TbZn(110) [Pm3̄m] on Bi₂S₃(100) [Pnma]
functional: r2SCAN+rVV10
shortest distance across: 2.35 Å
interface dipole: -0.698 eV

P63/mmc Mg(10-10) on I-42d CuBS2(101)
functional: r2SCAN+rVV10
shortest distance across: 2.41 Å
interface dipole: -0.558 eV

P6222 NbGe2(10-10) on P4/nmm LaOF(100)
functional: r2SCAN+rVV10
shortest distance across: 1.93 Å
interface dipole: 1.74 eV

Re(101̄0) [P6₃/mmc] on CaWO₄(001) [I4₁/a]
functional: r2SCAN+rVV10
shortest distance across: 2.00 Å
interface dipole: 0.489 eV

ThGe(100) [Fm3̄m] on CdZnTe₂(100) [P4̄m2] [zincblende (110)]
functional: r2SCAN+rVV10
shortest distance across: 2.64 Å
interface dipole: -0.699 eV

P-3m1 HfSe2(0001) on Fd-3m Si(111), fit 2
functional: r2SCAN+rVV10
shortest distance across: 2.45 Å

Pt(110) [Fm3̄m] on BiVO₄(111̄) [C2/c]
functional: r2SCAN+rVV10
shortest distance across: 2.03 Å
interface dipole: 0.805 eV

NbRu(101) [P4/mmm] on Sr₂TiO₄(001) [I4/mmm]
functional: r2SCAN+rVV10
shortest distance across: 1.95 Å
interface dipole: 3.29 eV

V₃B₄(001) [Immm] on FeSe₂(101) [Pnnm]
functional: r2SCAN+rVV10
shortest distance across: 2.38 Å
interface dipole: -0.382 eV

W(100) [Im3̄m] on CaO(100) [Fm3̄m]
functional: r2SCAN+rVV10
shortest distance across: 2.34 Å
interface dipole: 3.72 eV

LaZn₅(101̄0) [P6/mmm] on Al₂O₃(100) [C2/m]
functional: r2SCAN+rVV10
shortest distance across: 2.57 Å
interface dipole: 0.150 eV

Pt₃Si(101̄) [C2/m] on La₂O₃(110) [Ia3̄]
functional: r2SCAN+rVV10
shortest distance across: 1.63 Å
interface dipole: 2.85 eV

Lu(101̄0) [P6₃/mmc] on ZrO₂(001) [P4₂/nmc], coincidence cell 2
functional: r2SCAN+rVV10
shortest distance across: 2.01 Å
interface dipole: -0.628 eV

AlGaAs₂(001) [P4̄m2] [zincblende (100)] on BaSnO₃(100) [Pm3̄m], coincidence cell 2
functional: r2SCAN+rVV10
shortest distance across: 1.84 Å

Ti(101̄0) [P6₃/mmc] on BaHfN₂(001) [P4/nmm]
functional: r2SCAN+rVV10
shortest distance across: 1.97 Å
interface dipole: 3.60 eV

Pm-3m TbZn(110) on P63/mmc LiNbO2(0001), fit 2
functional: r2SCAN+rVV10
shortest distance across: 2.34 Å
interface dipole: 3.37 eV

CrB(010) [Cmcm] on Sr₃Ti₂O₇(001) [I4/mmm]
functional: r2SCAN+rVV10
shortest distance across: 2.13 Å
interface dipole: 2.69 eV

Ni(111) [Fm3̄m] on ZnO(0001)A [P6₃mc]
functional: r2SCAN+rVV10
shortest distance across: 1.87 Å
interface dipole: -0.577 eV

Zr₃AlN(001) [Cmcm] on Bi₂Te₂Se(0001) [R3̄m]
functional: r2SCAN+rVV10
shortest distance across: 2.80 Å
interface dipole: -0.833 eV

HoTe(100) [Fm3̄m] on Mg₂SiO₄(100) [Pnma]
functional: r2SCAN+rVV10
shortest distance across: 2.29 Å
interface dipole: 1.12 eV

PbBi₂S₄(001) [Pnma] on GaAs(100) [F4̄3m], coincidence cell 2
functional: r2SCAN+rVV10
shortest distance across: 2.33 Å
interface dipole: -0.428 eV

Fm-3m Cu(110) on Pna21 BiInO3(010)
functional: r2SCAN+rVV10
shortest distance across: 1.94 Å
interface dipole: 0.186 eV

Fm-3m NbN(100) on I4/mmm Ba2ZrS4(001)
functional: r2SCAN+rVV10
shortest distance across: 2.70 Å
interface dipole: -0.221 eV

Au(111) [Fm3̄m] on As₂O₅(110) [P2₁2₁2₁], coincidence cell 2
functional: r2SCAN+rVV10
shortest distance across: 2.35 Å
interface dipole: -1.37 eV

LaGa₂(101̄2) [P6/mmm] on ErNiSb(110) [F4̄3m]
functional: r2SCAN+rVV10
shortest distance across: 2.30 Å
interface dipole: 0.427 eV

TiN(100) [Fm3̄m] on ScNiSb(100) [F4̄3m]
functional: r2SCAN+rVV10
shortest distance across: 1.82 Å
interface dipole: -0.781 eV

VB(010) [Cmcm] on GeO₂(110) [P4₂/mnm]
functional: r2SCAN+rVV10
shortest distance across: 1.99 Å
interface dipole: -1.88 eV

SrNb₂O₆(010) [P2₁/c] on Si(100) [Fd3̄m], coincidence cell 2
functional: r2SCAN+rVV10
shortest distance across: 1.66 Å

Hf(101̄0) [P6₃/mmc] on MgTa₂O₆(101) [P4₂/mnm]
functional: r2SCAN+rVV10
shortest distance across: 2.10 Å
interface dipole: 0.121 eV

TiTe₂(0001) [P3̄m1] on SrCu₂O₂(100) [I4₁/amd]
functional: r2SCAN+rVV10
shortest distance across: 2.48 Å
interface dipole: 1.10 eV

MoP(101̄0) [P6̄m2] on ZrO₂(100) [Pca2₁]
functional: r2SCAN+rVV10
shortest distance across: 1.65 Å
interface dipole: 0.872 eV

Al(110) [Fm3̄m] on In₂Se₃(101̄0) [P6₁]
functional: r2SCAN+rVV10
shortest distance across: 2.42 Å
interface dipole: -0.493 eV